DFT results

| Compound | Symmetry | Method | Stiffness coefficient c11 [GPa] | Stiffness coefficient c12 [GPa] | Stiffness coefficient c13 [GPa] | Stiffness coefficient c33 [GPa] | Stiffness coefficient c44 [GPa] |
|---|---|---|---|---|---|---|---|
| ScNi3CuB | P6/mmm | r2SCAN | 277 | 111 | 118 | 326 | 63.4 |